First-principles data

thallous pyrophosphate (#15) by r²SCAN => occupation n_6s per Tl atom 1.8, occupied Tl 6s band centre relative to the VBM -2.55 eV, occupation n_6p per Tl atom 0.6, occupied Tl 6p band centre relative to the VBM -2.64 eV, occupation n_3p per P atom 1.1, occupied P 3p band centre relative to the VBM -5.21 eV
BiInTe (#62) by r²SCAN+rVV10 => effective mass of electrons 0.28 m₀
Y4FeBi (#15) by r²SCAN => Y 4d projected DOS at the Fermi level (states/eV per Y atom) 0.48, Fe 3d projected DOS at the Fermi level (states/eV per Fe atom) 0.39, Bi 6s projected DOS at the Fermi level (states/eV per Bi atom) 0.011, Bi 6p projected DOS at the Fermi level (states/eV per Bi atom) 0.082
VPd2Pt3 (P21/m) by r²SCAN => occupation n_3d per V atom 3.7, DOS-weighted average of E − EF over occupied V 3d states -2.25 eV, occupation n_4d per Pd atom 9.2, DOS-weighted average of E − EF over occupied Pd 4d states -3.18 eV, occupation n_5d per Pt atom 8.9, DOS-weighted average of E − EF over occupied Pt 5d states -3.52 eV
namansilite (NaMnSi2O6) by r²SCAN+U => n-type DOS effective mass 1.6 m₀, conduction band effective density of states Nc at room temperature 5.2e+19 cm⁻³, energy difference from the first conduction band to the next with the same spin 0.00 eV, energy offset to the CBM of the other spin channel 2.23 eV, hole effective mass mp* 6.0 m₀, effective hole mass for density of states calculations 5.7 m₀
C12H10N2O3 (P-1) by r²SCAN+rVV10 => mean Bader charge on carbon atoms 0.20 e, mean Bader charge on hydrogen atoms 0.07 e, mean Bader charge on oxygen atoms -0.72 e, mean Bader charge on nitrogen atoms -0.48 e
BaRh2Sb (#166) by r²SCAN+rVV10 => Ba 5d projected DOS at the Fermi level (states/eV per Ba atom) 0.28, Rh 4d projected DOS at the Fermi level (states/eV per Rh atom) 0.42, Sb 5s projected DOS at the Fermi level (states/eV per Sb atom) 0.017, Sb 5p projected DOS at the Fermi level (states/eV per Sb atom) 0.33
Sr3PdAl3Si2 (P-62m) by r²SCAN => ρ × λ (worst axis) 64.2 ×10⁻¹⁶ Ω m²
NaPbMnBr5 (#15) by r²SCAN+U+rVV10 => occupied Br 4p band centre relative to the VBM -1.86 eV
ordered Mg2Sn0.5Ge0.5 (#123) by r²SCAN => electron effective mass in the ab plane 0.21 m₀, electron effective mass along c 0.24 m₀
Ca2ScRhO6 (P21/c) by r²SCAN => enthalpy of formation -2.58 eV/atom
Sr6InGa2 (#71) by r²SCAN => magnetization M 0.04 μB per atom
Sr2LaRh4Sb3 (#115), Mössbauer hyperfine parameters of 121Sb by r²SCAN => mean isomer shift δ with respect to InSb 1.86 mm/s
C13H15NO6 (P21) by r²SCAN+rVV10 => dNN(H–O) 0.97 angstrom, dNN(C–H) 1.08 angstrom, dNN(C–O) 1.21 angstrom, dNN(O–N) 1.22 angstrom, C–C nearest-neighbor distance 1.39 angstrom
Mg7NiSi4O16 (#2) by r²SCAN+U => average Bader volume per Mg atom 4.7 Å3, average Bader volume per Ni atom 9.1 Å3, average Bader volume per Si atom 2.8 Å3, average Bader volume per O atom 14.7 Å3
Nb2V3Si4 (#14) by r²SCAN => magnetization M 0.00 μB per atom
AgNpO2(SeO3) (P-1) by r²SCAN => spontaneous magnetization 0.20 T
Fe7CoN2 (Fm-3m) by r²SCAN => zz component of the Co electric-field-gradient tensor in its principal axis system 0.00 ×10²¹ V/m², zz component of the N electric-field-gradient tensor in its principal axis system 0.00 ×10²¹ V/m²
RbLuAs2S7 (C2) by r²SCAN+rVV10 => occupied As 4s band centre relative to the VBM -12.77 eV, occupation n_4p per As atom 2.7, occupation n_3p per S atom 4.6, occupied S 3p band centre relative to the VBM -1.86 eV
Ra3Fe2CmO9 (P-3m1) by r²SCAN+U => dNN(Fe–O) 2.00 angstrom, dNN(Cm–O) 2.12 angstrom, dNN(Ra–O) 2.89 angstrom
LaYCuSi3 (#69) by r²SCAN => width of the energy range where the principal components of Re ε differ in sign 0.00 eV, average interband ε₂ between 800 and 2500 nm 19
C13H12BrF3O2 (#4) by r²SCAN+rVV10 shifted to the HSE06 gap => static refractive index n(0) 1.72, optical dielectric constant 2.96, n(589 nm) 1.77, optical birefringence (λ → ∞) 0.331, birefringence value (Δn) at λ = 589 nm 0.407, Abbe number 18
TlBa2SbS5 (#36) by r²SCAN+rVV10 => occupied Sb 5s band centre relative to the VBM -7.91 eV, occupation n_5p per Sb atom 2.3, occupation n_3p per S atom 4.9, occupied S 3p band centre relative to the VBM -2.26 eV
C11H17CdCl2N3 (P-1) by r²SCAN+rVV10 => n-type DOS effective mass 8.9 m₀, conduction band effective density of states Nc at room temperature 6.7e+20 cm⁻³, energy of the next conduction band above the lowest one 0.21 eV, hole effective mass mp* 13 m₀, effective hole mass for density of states calculations 7.5 m₀, valence-band effective DOS at room temperature 5.1e+20 cm⁻³